Computed values

Lu2Au (Pnma), r2SCAN structure, axes b < a < c by r2SCAN + SOC + Boltzmann transport with a constant mean free path (remark: not checked against measurements) -> transverse orbital magnetoresistance Δρ/ρ at Bλ = 100 T nm (averaged over three axes) 2.9 %, transverse orbital magnetoresistance Δρ/ρ at Bλ = 1000 T nm (averaged over three axes) 69 %, ordinary (orbital) longitudinal magnetoresistance averaged over three axes at a field–mean-free-path product of 100 T nm 1.1 %, ordinary (orbital) longitudinal magnetoresistance averaged over three axes at a field–mean-free-path product of 1000 T nm 21 %
Ca6Cu2Sn7 (C2/m), r2SCAN-optimized geometry with lattice parameters b < c < a by r2SCAN + SOC + Boltzmann transport with a constant mean free path (remark: not checked against measurements) -> transverse orbital magnetoresistance Δρ/ρ at Bλ = 100 T nm (averaged over three axes) 2.8 %, transverse orbital magnetoresistance Δρ/ρ at Bλ = 1000 T nm (averaged over three axes) 87 %, ordinary (orbital) longitudinal magnetoresistance averaged over three axes at a field–mean-free-path product of 100 T nm 1.3 %, ordinary (orbital) longitudinal magnetoresistance averaged over three axes at a field–mean-free-path product of 1000 T nm 21 %
LiPdGa2 (Fm-3m), geometry optimized at the r²SCAN level by r2SCAN + Boltzmann transport with a constant mean free path (remark: not checked against measurements) -> transverse orbital magnetoresistance Δρ/ρ at Bλ = 100 T nm (averaged over three axes) 0.78 %, transverse orbital magnetoresistance Δρ/ρ at Bλ = 1000 T nm (averaged over three axes) 20 %, ordinary (orbital) longitudinal magnetoresistance averaged over three axes at a field–mean-free-path product of 100 T nm 0.64 %, ordinary (orbital) longitudinal magnetoresistance averaged over three axes at a field–mean-free-path product of 1000 T nm 18 %
Ni2ZnGe (Fm-3m), r2SCAN structure by PBEsol + Boltzmann transport with a constant mean free path (remark: not checked against measurements) -> transverse orbital magnetoresistance Δρ/ρ at Bλ = 100 T nm (averaged over three axes) 0.44 %, transverse orbital magnetoresistance Δρ/ρ at Bλ = 1000 T nm (averaged over three axes) 15 %, ordinary (orbital) longitudinal magnetoresistance averaged over three axes at a field–mean-free-path product of 100 T nm 0.13 %, ordinary (orbital) longitudinal magnetoresistance averaged over three axes at a field–mean-free-path product of 1000 T nm 5.6 %
Pd3Bi (Pmma), r2SCAN-relaxed structure, c < b < a by HSE06 + Boltzmann transport with a constant mean free path (remark: not checked against measurements) -> transverse orbital magnetoresistance Δρ/ρ at Bλ = 100 T nm (averaged over three axes) 3.0 %, transverse orbital magnetoresistance Δρ/ρ at Bλ = 1000 T nm (averaged over three axes) 59 %, ordinary (orbital) longitudinal magnetoresistance averaged over three axes at a field–mean-free-path product of 100 T nm 1.7 %, ordinary (orbital) longitudinal magnetoresistance averaged over three axes at a field–mean-free-path product of 1000 T nm 23 %
TaRuP (Pnma), r2SCAN cell and atomic positions, with c > a > b by r2SCAN + Boltzmann transport with a constant mean free path (remark: not checked against measurements) -> transverse orbital magnetoresistance Δρ/ρ at Bλ = 100 T nm (averaged over three axes) 1.7 %, transverse orbital magnetoresistance Δρ/ρ at Bλ = 1000 T nm (averaged over three axes) 61 %, ordinary (orbital) longitudinal magnetoresistance averaged over three axes at a field–mean-free-path product of 100 T nm 0.58 %, ordinary (orbital) longitudinal magnetoresistance averaged over three axes at a field–mean-free-path product of 1000 T nm 11 %
NiPdTe (Pnma), r2SCAN-optimized geometry with lattice parameters b < c < a by LAK + Boltzmann transport with a constant mean free path (remark: not checked against measurements) -> transverse orbital magnetoresistance Δρ/ρ at Bλ = 100 T nm (averaged over three axes) 2.5 %, transverse orbital magnetoresistance Δρ/ρ at Bλ = 1000 T nm (averaged over three axes) 49 %, ordinary (orbital) longitudinal magnetoresistance averaged over three axes at a field–mean-free-path product of 100 T nm 1.9 %, ordinary (orbital) longitudinal magnetoresistance averaged over three axes at a field–mean-free-path product of 1000 T nm 32 %
Sc3SnB (Pm-3m), r2SCAN structure by HSE06 + Boltzmann transport with a constant mean free path (remark: not checked against measurements) -> transverse orbital magnetoresistance Δρ/ρ at Bλ = 100 T nm (averaged over three axes) 8.4 %, transverse orbital magnetoresistance Δρ/ρ at Bλ = 1000 T nm (averaged over three axes) 190 %, ordinary (orbital) longitudinal magnetoresistance averaged over three axes at a field–mean-free-path product of 100 T nm 4.6 %, ordinary (orbital) longitudinal magnetoresistance averaged over three axes at a field–mean-free-path product of 1000 T nm 48 %
Ti2Ni2In (P42/mnm), r2SCAN structure by r2SCAN + Boltzmann transport with a constant mean free path (remark: not checked against measurements) -> transverse orbital magnetoresistance Δρ/ρ at Bλ = 100 T nm (averaged over three axes) 2.1 %, transverse orbital magnetoresistance Δρ/ρ at Bλ = 1000 T nm (averaged over three axes) 34 %, ordinary (orbital) longitudinal magnetoresistance averaged over three axes at a field–mean-free-path product of 100 T nm 1.4 %, ordinary (orbital) longitudinal magnetoresistance averaged over three axes at a field–mean-free-path product of 1000 T nm 19 %
zirconium diarsenide (Pnma), r2SCAN cell and atomic positions, with c > a > b by PBEsol + Boltzmann transport with a constant mean free path (remark: not checked against measurements) -> transverse orbital magnetoresistance Δρ/ρ at Bλ = 100 T nm (averaged over three axes) 4.5 %, transverse orbital magnetoresistance Δρ/ρ at Bλ = 1000 T nm (averaged over three axes) 140 %, ordinary (orbital) longitudinal magnetoresistance averaged over three axes at a field–mean-free-path product of 100 T nm 1.7 %, ordinary (orbital) longitudinal magnetoresistance averaged over three axes at a field–mean-free-path product of 1000 T nm 30 %
Li2AuGe (F-43m), r2SCAN structure by r2SCAN + Boltzmann transport with a constant mean free path (remark: not checked against measurements) -> transverse orbital magnetoresistance Δρ/ρ at Bλ = 100 T nm (averaged over three axes) 0.64 %, transverse orbital magnetoresistance Δρ/ρ at Bλ = 1000 T nm (averaged over three axes) 20 %, ordinary (orbital) longitudinal magnetoresistance averaged over three axes at a field–mean-free-path product of 100 T nm 0.71 %, ordinary (orbital) longitudinal magnetoresistance averaged over three axes at a field–mean-free-path product of 1000 T nm 18 %
Ta2V3Si (P6_3/mmc), geometry optimized at the r²SCAN level by r2SCAN + SOC + Boltzmann transport with a constant mean free path (remark: not checked against measurements) -> transverse orbital magnetoresistance Δρ/ρ at Bλ = 100 T nm (averaged over three axes) 3.0 %, transverse orbital magnetoresistance Δρ/ρ at Bλ = 1000 T nm (averaged over three axes) 59 %, ordinary (orbital) longitudinal magnetoresistance averaged over three axes at a field–mean-free-path product of 100 T nm 0.98 %, ordinary (orbital) longitudinal magnetoresistance averaged over three axes at a field–mean-free-path product of 1000 T nm 20 %
NaAu2 (Fd-3m), geometry optimized at the r²SCAN level by HSE06 + Boltzmann transport with a constant mean free path (remark: not checked against measurements) -> transverse orbital magnetoresistance Δρ/ρ at Bλ = 100 T nm (averaged over three axes) 1.2 %, transverse orbital magnetoresistance Δρ/ρ at Bλ = 1000 T nm (averaged over three axes) 41 %, ordinary (orbital) longitudinal magnetoresistance averaged over three axes at a field–mean-free-path product of 100 T nm 0.50 %, ordinary (orbital) longitudinal magnetoresistance averaged over three axes at a field–mean-free-path product of 1000 T nm 26 %
SrMgIn3 (I-4m2), geometry optimized at the r²SCAN level by r2SCAN + SOC + Boltzmann transport with a constant mean free path (remark: not checked against measurements) -> transverse orbital magnetoresistance Δρ/ρ at Bλ = 100 T nm (averaged over three axes) 1.0 %, transverse orbital magnetoresistance Δρ/ρ at Bλ = 1000 T nm (averaged over three axes) 33 %, ordinary (orbital) longitudinal magnetoresistance averaged over three axes at a field–mean-free-path product of 100 T nm 0.29 %, ordinary (orbital) longitudinal magnetoresistance averaged over three axes at a field–mean-free-path product of 1000 T nm 9.1 %
D022-TiGa3, geometry optimized at the r²SCAN level by r2SCAN + SOC + Boltzmann transport with a constant mean free path (remark: not checked against measurements) -> transverse orbital magnetoresistance Δρ/ρ at Bλ = 100 T nm (averaged over three axes) 0.52 %, transverse orbital magnetoresistance Δρ/ρ at Bλ = 1000 T nm (averaged over three axes) 22 %, ordinary (orbital) longitudinal magnetoresistance averaged over three axes at a field–mean-free-path product of 100 T nm 0.23 %, ordinary (orbital) longitudinal magnetoresistance averaged over three axes at a field–mean-free-path product of 1000 T nm 9.0 %
LaOs2B2 (Fddd), structure optimized with r2SCAN, axes chosen so that c > b > a by PBEsol + Boltzmann transport with a constant mean free path (remark: not checked against measurements) -> transverse orbital magnetoresistance Δρ/ρ at Bλ = 100 T nm (averaged over three axes) 1.6 %, transverse orbital magnetoresistance Δρ/ρ at Bλ = 1000 T nm (averaged over three axes) 42 %, ordinary (orbital) longitudinal magnetoresistance averaged over three axes at a field–mean-free-path product of 100 T nm 0.55 %, ordinary (orbital) longitudinal magnetoresistance averaged over three axes at a field–mean-free-path product of 1000 T nm 11 %
Sc5Sn3 (P6_3/mcm), geometry optimized at the r²SCAN level by PBEsol + Boltzmann transport with a constant mean free path (remark: not checked against measurements) -> transverse orbital magnetoresistance Δρ/ρ at Bλ = 100 T nm (averaged over three axes) 2.5 %, transverse orbital magnetoresistance Δρ/ρ at Bλ = 1000 T nm (averaged over three axes) 57 %, ordinary (orbital) longitudinal magnetoresistance averaged over three axes at a field–mean-free-path product of 100 T nm 1.0 %, ordinary (orbital) longitudinal magnetoresistance averaged over three axes at a field–mean-free-path product of 1000 T nm 19 %
NiHg4 (Im-3m), geometry optimized at the r²SCAN level by PBEsol + Boltzmann transport with a constant mean free path (remark: not checked against measurements) -> transverse orbital magnetoresistance Δρ/ρ at Bλ = 100 T nm (averaged over three axes) 2.1 %, transverse orbital magnetoresistance Δρ/ρ at Bλ = 1000 T nm (averaged over three axes) 89 %, ordinary (orbital) longitudinal magnetoresistance averaged over three axes at a field–mean-free-path product of 100 T nm 1.2 %, ordinary (orbital) longitudinal magnetoresistance averaged over three axes at a field–mean-free-path product of 1000 T nm 20 %
PtSbS (P2_13), geometry optimized at the r²SCAN level by PBEsol + Boltzmann transport with a constant mean free path (remark: not checked against measurements) -> transverse orbital magnetoresistance Δρ/ρ at Bλ = 100 T nm (averaged over three axes) 1.8 %, transverse orbital magnetoresistance Δρ/ρ at Bλ = 1000 T nm (averaged over three axes) 52 %, ordinary (orbital) longitudinal magnetoresistance averaged over three axes at a field–mean-free-path product of 100 T nm 0.69 %, ordinary (orbital) longitudinal magnetoresistance averaged over three axes at a field–mean-free-path product of 1000 T nm 17 %
La3Tl5 (Cmcm), r2SCAN cell and atomic positions, with c > a > b by HSE06 + Boltzmann transport with a constant mean free path (remark: not checked against measurements) -> transverse orbital magnetoresistance Δρ/ρ at Bλ = 100 T nm (averaged over three axes) 4.6 %, transverse orbital magnetoresistance Δρ/ρ at Bλ = 1000 T nm (averaged over three axes) 88 %, ordinary (orbital) longitudinal magnetoresistance averaged over three axes at a field–mean-free-path product of 100 T nm 1.8 %, ordinary (orbital) longitudinal magnetoresistance averaged over three axes at a field–mean-free-path product of 1000 T nm 24 %
ZrIn3 (I4/mmm), r2SCAN structure by PBEsol + Boltzmann transport with a constant mean free path (remark: not checked against measurements) -> transverse orbital magnetoresistance Δρ/ρ at Bλ = 100 T nm (averaged over three axes) 1.9 %, transverse orbital magnetoresistance Δρ/ρ at Bλ = 1000 T nm (averaged over three axes) 51 %, ordinary (orbital) longitudinal magnetoresistance averaged over three axes at a field–mean-free-path product of 100 T nm 1.1 %, ordinary (orbital) longitudinal magnetoresistance averaged over three axes at a field–mean-free-path product of 1000 T nm 26 %
Pd2PbBi (Cm), relaxed using the r2SCAN functional, c the shortest axis and b the longest by LAK + Boltzmann transport with a constant mean free path (remark: not checked against measurements) -> transverse orbital magnetoresistance Δρ/ρ at Bλ = 100 T nm (averaged over three axes) 2.7 %, transverse orbital magnetoresistance Δρ/ρ at Bλ = 1000 T nm (averaged over three axes) 54 %, ordinary (orbital) longitudinal magnetoresistance averaged over three axes at a field–mean-free-path product of 100 T nm 1.3 %, ordinary (orbital) longitudinal magnetoresistance averaged over three axes at a field–mean-free-path product of 1000 T nm 25 %
Li2PdIn (F-43m), r2SCAN structure by r2SCAN + SOC + Boltzmann transport with a constant mean free path (remark: not checked against measurements) -> transverse orbital magnetoresistance Δρ/ρ at Bλ = 100 T nm (averaged over three axes) 0.38 %, transverse orbital magnetoresistance Δρ/ρ at Bλ = 1000 T nm (averaged over three axes) 18 %, ordinary (orbital) longitudinal magnetoresistance averaged over three axes at a field–mean-free-path product of 100 T nm 0.13 %, ordinary (orbital) longitudinal magnetoresistance averaged over three axes at a field–mean-free-path product of 1000 T nm 6.0 %
LaRhSi3 (I4mm), r2SCAN structure by LAK + Boltzmann transport with a constant mean free path (remark: not checked against measurements) -> transverse orbital magnetoresistance Δρ/ρ at Bλ = 100 T nm (averaged over three axes) 0.79 %, transverse orbital magnetoresistance Δρ/ρ at Bλ = 1000 T nm (averaged over three axes) 31 %, ordinary (orbital) longitudinal magnetoresistance averaged over three axes at a field–mean-free-path product of 100 T nm 0.35 %, ordinary (orbital) longitudinal magnetoresistance averaged over three axes at a field–mean-free-path product of 1000 T nm 12 %